Crystal  Case  Theory  Remark  Quadrupole coupling C_Q of ²H [MHz]  Field-gradient asymmetry η
amorphous InZnO_x (In/Zn = 1/1)  H atom (neighbours In at 1.84 Å (which has 4 O), In at 2.16 Å (4 O), In at 2.35 Å (5 O), In at 2.41 Å (5 O); nearest O at 2.50 and 2.56 Å) at an O vacancy holding two H (charge +2; as one H on metal and a hydroxyl; the missing O was bonded to 4 In; nearest metals In at 1.9 Å, In at 2.2 Å, In at 2.3 Å, In at 2.3 Å and Zn at 3.5 Å)  LAK on r2SCAN geometries  such values missed their lab check, which had only other elements; a learned potential made the glass  0.039  0.10
a-InGaZnO (In:Ga:Zn = 2:2:1)  H atom (of a hydroxyl; nearest O at 1.021 and 1.49 Å; its O has In at 2.20 Å (which has 5 O), In at 2.32 Å (4 O), In at 2.33 Å (6 O)) at interstitial H (charge -1; as a hydroxyl; nearest metals In at 2.5 Å, In at 2.7 Å, Ga at 2.8 Å, In at 2.8 Å and In at 2.9 Å)  r²SCAN  such values missed their lab check, which had only other elements; a learned potential made the glass; metals trap two of the electrons, and in HSE06 such forms are almost never as stable as charge +1  0.149  0.10
a-InGaZnO (In:Ga:Zn = 1:3:2)  H atom (neighbours Ga at 1.55 Å (which has 4 O); nearest O at 2.33 and 2.43 Å) at interstitial H (charge -1; as H on metal; nearest metals Ga at 1.5 Å, Zn at 2.6 Å, Ga at 3.0 Å, Ga at 3.0 Å and Ga at 3.1 Å)  LAK on r2SCAN geometries  such values missed their lab check, which had only other elements; a learned potential made the glass; usually not the lowest form at this charge  0.080  0.07
amorphous In-Ga-Zn oxide (In:Ga:Zn = 10:1:1)  H atom (of a hydroxyl; nearest O at 1.003 and 1.62 Å; its O has Zn at 2.13 Å (which has 5 O), In at 2.20 Å (6 O), In at 2.28 Å (5 O)) at interstitial H (charge +1; as a hydroxyl; nearest metals Zn at 2.4 Å, In at 2.6 Å, Ga at 2.6 Å, In at 2.7 Å and In at 2.8 Å)  r²SCAN  such values missed their lab check, which had only other elements; a learned potential made the glass  0.184  0.04
a-InGaZnO (In:Ga:Zn = 5:1:3)  H atom (of a hydroxyl; nearest O at 0.982 and 1.91 Å; its O has In at 2.24 Å (which has 6 O), In at 2.31 Å (5 O), In at 2.33 Å (6 O)) at interstitial H (charge -1; as a hydroxyl; nearest metals In at 2.4 Å, In at 2.6 Å, In at 2.6 Å, Ga at 2.7 Å and In at 3.0 Å)  LAK on r2SCAN geometries  such values missed their lab check, which had only other elements; a learned potential made the glass; the structure isn't a minimum in HSE06; it may ionize in a larger cell; metals trap two of the electrons, and in HSE06 such forms are almost never as stable as charge +1  0.246  0.03
a-InGaZnO (In:Ga:Zn = 2:3:1)  H atom (neighbours Ga at 1.61 Å (which has 3 O), Ga at 1.87 Å (4 O); nearest O at 2.37 and 2.42 Å) at an O vacancy holding one H (charge +1; as H on metal; the missing O was bonded to 1 In, 2 Ga and 1 Zn; nearest metals Ga at 2.0 Å, Ga at 2.2 Å, Zn at 2.2 Å, In at 2.6 Å and Ga at 2.9 Å)  LAK on r2SCAN geometries  such values missed their lab check, which had only other elements; a learned potential made the glass; includes a lasting rearrangement of the glass  0.075  0.28
amorphous InZnO_x (In/Zn = 1/5)  H atom (neighbours Zn at 1.66 Å (which has 3 O), Zn at 1.81 Å (3 O); nearest O at 2.73 and 2.86 Å) at an O vacancy holding one H (charge +1; as H on metal; the missing O was bonded to 4 Zn; nearest metals Zn at 2.0 Å, Zn at 2.1 Å, Zn at 2.2 Å, Zn at 2.6 Å and Zn at 3.6 Å)  r²SCAN  such values missed their lab check, which had only other elements; a learned potential made the glass; includes a lasting rearrangement of the glass  0.055  0.43
amorphous InGaZnO4 quenched at 270 K/ps  H atom (neighbours Ga at 1.58 Å (which has 4 O), Ga at 2.15 Å (4 O), In at 2.24 Å (5 O); nearest O at 2.38 and 2.39 Å) at interstitial H (charge -1; as H on metal; nearest metals Ga at 1.6 Å, Ga at 2.2 Å, In at 2.2 Å, Ga at 2.8 Å and Zn at 3.0 Å)  LAK on r2SCAN geometries  such values missed their lab check, which had only other elements; a learned potential made the glass; usually not the lowest form at this charge  0.072  0.35
a-InGaZnO (In:Ga:Zn = 3:1:2)  H atom (of a hydroxyl; nearest O at 0.988 and 1.84 Å; its O has Ga at 1.91 Å (which has 4 O), Zn at 1.92 Å (4 O)) at interstitial H (charge +1; as a hydroxyl; nearest metals Zn at 2.2 Å, Ga at 2.5 Å, Ga at 2.8 Å, Zn at 2.8 Å and In at 3.0 Å)  r²SCAN  such values missed their lab check, which had only other elements; a learned potential made the glass  0.229  0.04
a-InGaZnO (In:Ga:Zn = 1:3:6)  H atom (of a hydroxyl; nearest O at 0.982 and 1.72 Å; its O has Ga at 1.85 Å (which has 5 O), Ga at 2.04 Å (5 O)) at interstitial H (charge +1; as a hydroxyl; nearest metals Zn at 2.4 Å, Ga at 2.4 Å, Ga at 2.5 Å, Ga at 2.5 Å and Zn at 2.6 Å)  HSE06 on r2SCAN geometries  such values missed their lab check, which had only other elements; a learned potential made the glass; includes a lasting rearrangement of the glass  0.233  0.10
amorphous InZnO_x (In/Zn = 1/3)  H atom (neighbours In at 1.77 Å (which has 4 O), In at 2.08 Å (5 O); nearest O at 2.47 and 2.48 Å; H at 2.09 Å) at an O vacancy holding two H (charge 0; as two H on metals; the missing O was bonded to 3 In and 1 Zn; nearest metals In at 2.1 Å, Zn at 2.1 Å, In at 2.2 Å, In at 2.6 Å and Zn at 2.9 Å)  r²SCAN  such values missed their lab check, which had only other elements; a learned potential made the glass  0.050  0.67
a-InGaZnO (In:Ga:Zn = 1:1:2)  H atom (neighbours Ga at 1.58 Å (which has 3 O), Zn at 2.09 Å (4 O); nearest O at 2.68 and 2.85 Å) at interstitial H (charge -1; as H on metal; nearest metals Ga at 1.6 Å, Zn at 2.1 Å, Zn at 3.0 Å, In at 3.2 Å and Zn at 3.3 Å)  HSE06 on r2SCAN geometries  such values missed their lab check, which had only other elements; a learned potential made the glass; usually not the lowest form at this charge; includes a lasting rearrangement of the glass  0.074  0.14
a-InGaZnO (In:Ga:Zn = 4:2:3)  H atom (neighbours In at 1.91 Å (which has 5 O), In at 2.23 Å (5 O), In at 2.27 Å (5 O); nearest O at 2.57 and 2.59 Å) at an O vacancy holding one H (charge -1; as H on metal; the missing O was bonded to 3 In and 1 Zn; nearest metals In at 2.2 Å, In at 2.2 Å, Zn at 2.3 Å, In at 2.3 Å and Ga at 3.2 Å)  HSE06 on r2SCAN geometries  such values missed their lab check, which had only other elements; a learned potential made the glass; it may ionize in a larger cell; metals trap two of the electrons, and in HSE06 such forms are almost never as stable as charge +1  0.027  0.25
amorphous GaZnO_x (Ga/Zn = 2/1)  H atom (neighbours Ga at 1.74 Å (which has 4 O), Ga at 1.78 Å (4 O); nearest O at 2.50 and 2.57 Å) at an O vacancy holding two H (charge +2; as one H on metal and a hydroxyl; the missing O was bonded to 3 Ga; nearest metals Ga at 1.6 Å, Ga at 2.0 Å, Ga at 2.7 Å, Ga at 3.4 Å and Ga at 3.4 Å)  LAK on r2SCAN geometries  such values missed their lab check, which had only other elements; a learned potential made the glass; includes a lasting rearrangement of the glass  0.066  0.20
a-InGaZnO (In:Ga:Zn = 4:1:1)  H atom (of a hydroxyl; nearest O at 0.982 and 1.84 Å; its O has In at 2.16 Å (which has 5 O), In at 2.18 Å (5 O)) at an O vacancy holding two H (charge +2; as one H on metal and a hydroxyl; the missing O was bonded to 3 In and 1 Ga; nearest metals In at 2.2 Å, In at 2.2 Å, In at 2.3 Å, Ga at 2.4 Å and In at 3.1 Å)  r²SCAN  such values missed their lab check, which had only other elements; a learned potential made the glass  0.238  0.10
a-InGaZnO (In:Ga:Zn = 2:1:1)  H atom (of a hydroxyl; nearest O at 0.968 and 2.55 Å; its O has In at 2.24 Å (which has 5 O), In at 2.35 Å (6 O), In at 2.48 Å (4 O)) at interstitial H (charge -1; as a hydroxyl; nearest metals In at 2.7 Å, In at 2.8 Å, In at 2.9 Å, Ga at 2.9 Å and Ga at 2.9 Å)  HSE06 on r2SCAN geometries  such values missed their lab check, which had only other elements; a learned potential made the glass; metals trap two of the electrons, and in HSE06 such forms are almost never as stable as charge +1; includes a lasting rearrangement of the glass  0.301  0.05